{"formula": "a-InGaZnO4 functionalized with OH at 6.9 groups/nm²", "case": "surface Ga atom (bonded to 4 O, and to O of the adsorbate; 2.4 Å below the adsorbate-free surface's top heavy atom) beside intact adsorbed acetic acid, 0.86 nm⁻² coverage", "xc": "HSE06 ΔSCF on r2SCAN+rVV10 geometries", "remark": "its lab check passed, but had no case like this; one small patch, and a learned potential made the glass; the surface is metastable, as it has a lower form; its calibration, in a metal, may not carry over", "Ga 2p3/2 BE (vs. E_vac of the adsorbate-free surface, one-point calibration to experiment) [eV]": 1122.49}